DFT-r2SCAN gives the (100) surface of Nb10Ta [C2/m, #12] (16.2 Å film) a mean distance to the nearest neighbour of 2.789 Å, a distance between the film's outermost nuclei of 14.88 Å and a shortest distance between two atoms of 2.650 Å. DFT-HSE06 predicts that the (010) surface of Cd2Cs2SPo2 [C2/m, #12] (4.7 Å film) has a mean distance to the nearest neighbour of 2.860 Å, a distance between the film's outermost nuclei of 3.135 Å and a shortest distance between two atoms of 2.433 Å. DFT-r2SCAN predicts that the (110) surface of PdRb2F3Br [Amm2, #38] (5.4 Å film) has a mean distance to the nearest neighbour of 2.227 Å, a distance between the film's outermost nuclei of 4.867 Å and a shortest distance between two atoms of 1.965 Å. DFT-HSE06 predicts that the (001) surface of BiLaO4 [C2/c, #15] (4.1 Å film) has a mean distance to the nearest neighbour of 2.128 Å, a distance between the film's outermost nuclei of 2.435 Å and a shortest distance between two atoms of 2.064 Å.